Simulation summary

## (100)-oriented tetragonal Cu<sub>2</sub>TlSe<sub>2</sub> surface [#139], 5.7 Å thick
PET-MAD-S 1.6 (machine-learned potential) results
specific surface energy: 0.41 J m⁻²

## (100)-oriented alpha-cadmium sulphate surface [#31], 6.6 Å thick
GGA-PBE results
specific surface energy: 0.31 J m⁻²